Calculated properties

| Crystal | Case | Method | Remark | Result |
|---|---|---|---|---|
| substitutional Al on an Si site at the coincidence interface between Pnma NiSi(010) and bilayer graphene | one solute atom per 1.13 nm², matched at 4:21 surface cells, rotated by 12.6°, graphene strained by 2.4% and 1% | RPBE+D4 | not checked against measurements; an idealized interface, with no sites tried inside the graphene | segregation energy from a substitutional site in bulk NiSi (negative if bound) (most stable site) -0.46 eV |
| Mo_Ni substitutional defect at the (011) twin boundary in MnP-type NiSi | Γ = 1/0.66 atoms/nm² | RPBE | not checked against measurements | segregation energy from a substitutional site in bulk NiSi (negative if bound) (most stable site) -0.16 eV |
| substitutional Cu on an Ni site at the coincidence interface between Pnma NiSi(010) and Ta-terminated WC-type TaN(0001) | on the most strongly compressed Ni site, 1.42 nm²/solute, 5:19 matched surface cells, rotated 7.4°, TaN strained by 3.5%/-3% | DFT (r2SCAN) | not checked against measurements; an idealized interface, with no sites tried inside the TaN | segregation energy from a substitutional site in bulk NiSi (negative if bound) -0.44 eV |